Calculated properties

Compound & Space group & System & Method & Longest distance from Co to its first shell of neighbours [Å] & Strain normal to the (100) plane [%] \\
\hline
Ca$_3$CoC$_4$ & C2/m & biaxially strained by -1% in the (100) plane & r2SCAN & 1.799 & 1.063 \\